{"compound": "BaF2(110) on a rhombohedral GeTe(11-20) substrate", "method": "r2SCAN+rVV10", "work of interfacial separation [J m⁻²]": 0.275, "smallest cross-interface atomic separation [angstrom]": 2.89, "interfacial dipole shift [eV]": -0.874}